Task: estimate the rVV10 result for Sb3AlSe2S2Te2 (Cm).
Answer: wavenumber of the lowest-lying optical phonon at the Brillouin zone centre (negative if imaginary) 37.16 cm^-1